{"formula": "MgHg2ZnTe2S2", "sg": "Fmm2", "xc": "PET-OMat-S (machine-learned potential)", "formation energy [eV atom⁻¹]": -0.47}